Simulation summary

Ba3HgCd5P6 [P31m] by r2SCAN+rVV10 -> formation enthalpy -0.71 eV atom⁻¹
BiGa(BO3)2 [C2] by HSE -> volume 14.6 A^3/atom